the gas-phase dissociative ionization e⁻ + AlCl2(hmds) → AlCl(hmds) + Cl⁺ + 2 e⁻, hmds: bis(trimethylsilyl)amido
functional: B2GP-PLYP-D3(BJ)//ωB97X-D3(BJ)
remark: not checked against measurements
thermodynamic threshold energy at 0 K: 18.00 eV

wurtzite gallium nitride, Mn–Si complex (Mn(Ga)–Si(Ga)), charge +1, spin 2, about Cs symmetry, nucleus: Mn with 4 N at 1.94 to 2.09 Å, part of the defect and with the most spin
functional: PBEsol on HSE06 geometries
remark: transition-metal guests' couplings missed their lab check; the orbital term is left out, and may be large
isotropic ⁵⁵Mn HFC a_iso: -79.8 MHz
dipolar part T of the ⁵⁵Mn hyperfine interaction (A∥ = a_iso + 2T): 19.3 MHz

amorphous 1:1:4 indium-gallium-zinc oxide, O atom (bonded to 1 In, 1 Ga and 2 Zn; 3.69 Å from the defect) at an O vacancy holding two H (charge 0; as two H on metals; the missing O was bonded to 2 In and 2 Zn; nearest metals In at 2.0 Å, Zn at 2.1 Å, Zn at 2.2 Å, In at 2.9 Å and Ga at 3.1 Å)
functional: LAK on r²SCAN geometries
remark: such values missed their lab check; a learned potential made the glass
C_Q(¹⁷O): 2.87 MHz

unsaturated bond on a Ga atom bonded to three N atoms, close to the interface of SiO₂ on the polar faces of GaN, 0.7 Å into the GaN from interface 1, the Ga face, (0001), of GaN against SiO2, total charge 0, reaction: among the atoms of Ga-H + HF, a step that breaks Ga-H and F-H and forms Ga-F, Ga-H and H-H
functional: HSE06
remark: one path at one site in one model; a more direct path may be much lower; an end point may not be fully relaxed; r2SCAN's zero-point terms may not suit the hybrids; not checked against measurements
energy of the transition state with respect to a lone neutral passivated site and a free HF molecule: -0.32 eV